NbMoSe3Te in P3m1, #156
functional: TM
remark: doubtful: a missing or small moment may come from starting with too little spin, or none
magnetization M: 0.00 μB/atom

LiFeSn2O6 in R3, #146
functional: hybrid DFT (HSE06)
remark: not the ground state
magnetization M: 0.50 μB/atom

K2MnCl4Br2 in I4/mmm, #139, biaxially strained by +2.4% in the (001) plane
functional: r2SCAN+SOC
magnetization M: 0.33 μB/atom

Sr2FeTaO6 in Fm-3m
functional: WC
remark: not the ground state
magnetization M: 0.48 μB/atom

Ba2RuTaO6 in Fm-3m, #225
functional: PBEsol+U+SOC
magnetization M: 0.10 μB/atom

Zr2TiCu2In3 in Amm2, #38
functional: DFT (r2SCAN)
magnetization M: 0.08 μB/atom

Cr2O in P-3m1, #164, lattice parameters set to V2O values
functional: DFT (r2SCAN)
magnetization M: 1.44 μB/atom

Hg5MnSe2Te4 in P3m1, #156
functional: hybrid DFT (HSE06)
remark: not the ground state
magnetization M: 0.42 μB/atom

GdGa3O6 in R3, #146, -2.4% uniaxial strain parallel to [0001]
functional: DFT (r2SCAN)
magnetization M: 0.70 μB/atom

Ti3Cr2Si2C7 in R3m, #160
functional: hybrid DFT (HSE06)
magnetization M: 0.29 μB/atom

Sm2Rh6BC in Fm-3m, #225
functional: mBEEF
remark: doubtful: the cell isn't fully relaxed
magnetization M: 0.95 μB/atom

MoRuIrO6 in P3m1, #156
functional: mBEEF
magnetization M: 0.22 μB/atom

Cu2MnGeS2Te2 in Fmm2, #42
functional: DFT (LDA)
magnetization M: 0.61 μB/atom

Nb2FeMn in Fm-3m, #225
functional: SCAN
magnetization M: 0.31 μB/atom

MnS in I-4m2
functional: r2SCAN0
magnetization M: 0.00 μB/atom

ordered FeTaTe2.5Se0.5 in Pm, #6
functional: rVV10
magnetization M: 0.39 μB/atom